Calculated properties

PBEsol predicts that MgCd2Zn3Se6 (space group Cm) (remark: without LO-TO splitting) has a maximum zone-center phonon frequency (no LO-TO splitting) of 299 cm-1.
PBEsol gives BaMgAsBr (space group P4/nmm) (-1% (110) biaxial strain) (remark: without LO-TO splitting) a maximum zone-center phonon frequency (no LO-TO splitting) of 270 cm-1.